DFT results

We ran TPSS on Mg3Hf3NiPd5 (Cmm2, #35) (at 4 GPa) and found that its theoretical energy band gap is 0.00 eV. When W2Si (P-3m1, #164) is calculated with LDA, the theoretical energy band gap is 0.00 eV. We ran optPBE-vdW on ordered Mg0.75Zn0.25Se (Amm2, #38) (-2% biaxial strain in the (010) plane) and found that its theoretical energy band gap is 2.09 eV. We ran r²SCAN on MgCd2S2Te (P3m1) (at 3 GPa) and found that its theoretical energy band gap is 0.63 eV.